formula; case; method; remark; gallium-71 quadrupolar coupling C_Q [MHz]
amorphous-phase InGaZnO4; "Ga atom (bonded to 5 O; 3.26 Å from the defect) at interstitial H (charge -1; as H on metal; nearest metals Ga at 1.6 Å, Zn at 2.0 Å, Ga at 2.8 Å, In at 3.0 Å and Ga at 3.3 Å)"; HSE06 on r²SCAN geometries; "such values missed their lab check; a learned potential made the glass; usually not the lowest form at this charge; includes a lasting rearrangement of the glass"; 25.4